Simulation summary

Q: What does rev-vdW-DF2 give for Rh(hfac)(CO)2(ads) → Rh(CF3C(O)CC(CF3)O)(CO)2(ads) + H(ads) on Rh(211) bearing 11.2 B atoms per square nanometre (1.78 nm² cell, hfac: hexafluoroacetylacetonate) (remark: the surface itself rearranges)?
A: The r(C···H) of the scissile bond in the transition structure is 1.76 Å, the imaginary frequency of the transition state (magnitude, rigid slab) is 794 cm⁻¹, the net Bader charge of the adsorbate at the transition state is -1.57 e and the ZPE(TS) − ZPE(reactant state) is -0.16 eV.

Q: What does RPBE//rev-vdW-DF2 give for the reaction Al(CH3CH(CH2)CH3)I* → Al(CH3CH(CH2)CH3)* + I* on Al-terminated D023-ZrAl3(110) (remark: the top lies below the separated reactants or products)?
A: The reaction barrier measured from the adsorbed reactant is -0.02 eV.

Q: What does DFT-r2SCAN give for an O atom (bonded to 2 Ga and 1 Zn; 3.45 Å from the defect) at an O vacancy (charge +2; the missing O was bonded to 3 Ga; nearest metals Ga at 1.5 Å, Ga at 2.0 Å, Ga at 2.8 Å, Ga at 3.0 Å and Ga at 3.4 Å) in a-GaZnO (Ga:Zn = 5:1) (remark: such values missed their lab check; a learned potential made the glass)?
A: The ¹⁷O quadrupolar coupling constant C_Q is 5.10 MHz and the quadrupolar asymmetry is 0.47.

Q: What does DFT-HSE06 give for Cl interstitial in amorphous Ga2O3 (at a site where it rests at charge -1 as a chloride ion, with Cl bonded to Ga at 2.63 Å, Fermi level at the conduction band minimum, against ½Cl2) (remark: a learned potential made the glass; not checked against measurements; one site in one model)?
A: The charged-state formation energy (q = -1) is -0.69 eV.

Q: What does HSE06-D3(BJ)//r2SCAN+rVV10 give for the reaction SnI2* + 2 F* → Sn vacancy + SnF2I2(g) at a top Sn atom (originally bonded to 6 F) on SnF4 (001) surface (simulation cell with a 1.65 nm² cross-section parallel to the surface) (remark: not checked against measurements; a state may be metastable)?
A: The ΔE_des of the etch product is 2.82 eV.

Task: estimate the DFT-HSE06 result for Zr on Si's site next to a vacancy of Si in α-quartz SiO2 (space group P3221) (net spin 0 μB at charge -2 and 1 μB at charge -3, in a metastable form at charge -2) (remark: it has rearranged away from the named sites; the same atoms are lower as another defect; one charge is never the lowest (negative U); an unsure charge correction).
Answer: (3−/2−) charge transition level above the VBM 4.80 eV and (3−/2−) charge transition level below the CBM 3.02 eV

Task: estimate the DD-r2SCAN result for Mo on Ti's site in tetragonal SrTiO3 (space group I4/mcm) (net spin 0 μB at charge +2 and 1 μB at charge +1) (remark: depends on the cell's size; may include a distortion of the host itself).
Answer: mass-weighted displacement ΔQ between charge states +2 and +1 2.13 amu^½ Å and maximum atomic displacement between charge states +2 and +1 0.10 Å

Q: What does PBEsol ΔSCF on HSE06 geometries give for an O atom (bonded to 1 H at 0.96 Å, 1 Ga at 2.17 Å, 1 Zn at 2.19 Å and 1 In at 2.28 Å; bonded to the added H; 1.0 Å into the amorphous InGaZnO4 from the interface) at an O vacancy with added H and F (charge +2; 0.1 Å into the amorphous Al2O3 from the interface) in a stack of amorphous Al2O3 film on amorphous InGaZnO4 (remark: atoms' shifts narrowly missed their lab check; one small model of the interface; includes a wider rearrangement of the stack)?
A: The O 1s binding energy shift relative to the average inside the defect-free amorphous InGaZnO4 is 1.82 eV, the initial-state contribution to the O 1s core-level shift relative to the mean line position inside defect-free amorphous InGaZnO4 is 1.09 eV and the final-state shift ΔEFS(O 1s) vs. the mean line inside a-InGaZnO4 without the defect is 0.73 eV.

Q: What does r2SCAN with a full core hole give for the mean spectrum of 8 random O atoms in a-InGaZnO4 (low density, 4.75 g/cc) (pristine structure from quench run 5, 1 eV line broadening, absolute energy scale set by the measured peak of ZnO) (remark: not checked against measurements; a learned potential made the glass)?
A: The O K-edge peak absorption cross section (single peak) is 1.08 Mb.

Q: What does DFT-HSE06 give for the F_O–Sr_Hf center in monoclinic HfO2 (charge 0, spin 1/2, on the O site with 3 Hf at a mean 2.08 Å, about C1 symmetry, nucleus: F with 2 Hf at 2.07 to 2.20 Å and 1 Sr at 2.30 Å, part of the defect, 3.09 Å from the atom with the most spin) (remark: this charge is never the stable one; in a test radical the isotropic part was over 25% off the all-electron value)?
A: The ¹⁹F principal hyperfine coupling constant (smallest in magnitude) is -2.21 MHz, the principal fluorine-19 hyperfine coupling of intermediate magnitude is -2.74 MHz, the largest-magnitude principal value of the ¹⁹F hyperfine tensor is 2.90 MHz and the core-polarisation correction to a_iso(¹⁹F) is -0.07 MHz.

Task: estimate the r2SCAN+rVV10 result for a surface Cu atom (bonded to 9 Cu, and to C of the adsorbate; 0.1 Å above the adsorbate-free surface's top heavy atom; one of 3 alike) beside the adsorbed product of the step W(CO)6 → W(CO)5* + CO* on adsorbate-free Cu (111) facet (adsorption density 1.14 nm⁻²) (remark: the product may have lower forms).
Answer: shortest Cu–Cu bond length 2.50 Å, maximum Cu–Cu bond length 2.56 Å and surface–adsorbate Cu–C bond length 2.02 Å

Task: estimate the DFT-r2SCAN result for an O atom (bonded to 2 In and 1 Ga; 3.80 Å from the defect) at interstitial H (charge -1; as H on metal; nearest metals In at 1.7 Å, Ga at 2.6 Å, In at 2.8 Å, In at 3.0 Å and In at 3.4 Å) in a-InGaO (In:Ga = 2:1) (remark: such values missed their lab check; a learned potential made the glass; usually not the lowest form at this charge; includes a lasting rearrangement of the glass).
Answer: ¹⁷O quadrupolar coupling constant C_Q 2.61 MHz and quadrupolar asymmetry 0.50